crystal, case, functional, remark, ΔEB(O 1s) vs. O bonded to C in gas-phase molybdenum hexacarbonyl [eV]
bare monoclinic HfO2(001), "O atom (bonded to C, and to Hf of the surface) of intact adsorbed Mo(CO)6, coverage 0.95 per nm²", HSE06 ΔSCF on r²SCAN+rVV10 geometries, "not checked against measurements; the surface is metastable, as it has a lower form; a bond of the surface opens", -1.31